Simulation summary

| Crystal | Space group | Theory | Result |
|---|---|---|---|
| B2CsGa2KO7 | P-31c, #163 | HSE06 | theoretical energy band gap 5.4 eV |
| mercury cadmium zinc sulfide (Hg2CdZnS4) | P-4m2, #115 | r²SCAN | cell volume per atom 24 Å³ per atom |
| RbKBa4O5 | P2/m | r2SCAN+rVV10 | bulk modulus K 37 GPa |
| Nb3Se2Te4 | C2/m, #12 | rev-vdW-DF2 | formation enthalpy -0.6 eV per atom |